crystal  symmetry  theory  average electron effective mass [m_0]
cesium erbium yttrium sulfide (Cs3ErY2S6)  C2/m, No. 12  r2SCAN+rVV10  0.48
Cs2Pb(SO4)2  R-3m, No. 166  r²SCAN  1.30